{"compound": "monoclinic hafnia", "system": "pair made of a substitutional Al impurity at the Hf site and a substitutional Zr impurity at the Hf site, charge 0, spin 1/2, about C1 symmetry, nucleus: Hf with 7 O at 2.02 to 2.29 Å, 2.29 Å from the atom with the most spin", "method": "hybrid DFT (HSE06)", "remark": "a lower, rearranged state exists; the isotropic part lacks core polarization", "principal ¹⁷⁷Hf hyperfine value (smallest in size) [MHz]": -14.1, "principal ¹⁷⁷Hf hyperfine value (middle in size) [MHz]": -14.7, "principal ¹⁷⁷Hf hyperfine value (largest in size) [MHz]": -16.8}
{"compound": "ordered Hf0.5Zr0.5O2", "space_group": "No. 7", "system": "pair made of a substitutional Si impurity at the Hf site and an O self-interstitial, polar orthorhombic phase, Hf and Zr in alternate (001) planes, charge -1, spin 1/2, about C1 symmetry, nucleus: Hf with 7 O at 2.04 to 2.22 Å, 3.42 Å from the atom with the most spin", "method": "hybrid DFT (HSE06)", "remark": "this charge is never the stable one; the isotropic part lacks core polarization", "principal ¹⁷⁷Hf hyperfine value (smallest in size) [MHz]": -6.89, "principal ¹⁷⁷Hf hyperfine value (middle in size) [MHz]": -10.1, "principal ¹⁷⁷Hf hyperfine value (largest in size) [MHz]": -10.8}